[DFT-HSE06] Ga₃As₂Sb [I-4m2, no. 119]: calculated band gap = 0.57 eV
[RPBE] AlTi₂C MAX phase [P6₃/mmc, no. 194]: calculated band gap = 0.00 eV; vs experiment: band gap = 0 eV (MAX phase, a metal, no gap)
[PBE0] ordered Al₀.₅Ga₀.₅P₀.₅As₀.₅ [R3m, no. 160]: calculated band gap = 2.58 eV
[DFT (LDA)] WSTe [P63mc]: calculated band gap = 0.46 eV
[DFT-r2SCAN] ordered In₀.₅Al₀.₅As [R3m, no. 160]: calculated band gap = 0.87 eV
[DFT-PBE] GaLi₂Sb [Fm-3m, no. 225] (remark: doubtful: the gap is so narrow that the bands may be crossed or inverted): calculated band gap = 0.06 eV
[PBE0] ordered Cd₀.₂₅Mg₀.₂₅Zn₀.₅Se [P-42m, no. 111]: calculated band gap = 2.90 eV
[HSE06@PBE] In2SeS, sheet: calculated band gap = 2.50 eV
[DFT-PBEsol] ordered Ru₂ZnSn₀.₅Ge₀.₅ [P4/mmm, no. 123], SL with (m, n) = (2, 2): calculated band gap = 0.00 eV
[HSEsol] cubic LAO [Pm-3m, no. 221]: calculated band gap = 4.77 eV; vs experiment: LaAlO3 (perovskite, R-3c): band gap = 5.6 eV
[DFT-PBE] MgSnO3 [R3m]: calculated band gap = 1.23 eV; vs experiment: MgSnO3 (phase not stated): optical gap = 3.38 eV (film, direct allowed, spray-deposited from 1:1 Mg:Sn solution, annealed at 500 C, Tauc plot)
[HSE06@PBE] PbSnSSe [Pmn2₁, no. 31], SL with (m, n) = (4, 4): calculated band gap = 0.84 eV
[DFT-PBEsol] Sn₈AuPd [C222, no. 21]: calculated band gap = 0.00 eV
[revTPSS] NiPtCoFe [Pmmm, no. 47]: calculated band gap = 0.00 eV
[rev-vdW-DF2] MoReS2Te2 [Cm]: calculated band gap = 0.00 eV
[vdW-DF-C09] WSeTe, 2D slab, bilayer, 180° twist, Te on top of W: calculated band gap = 0.77 eV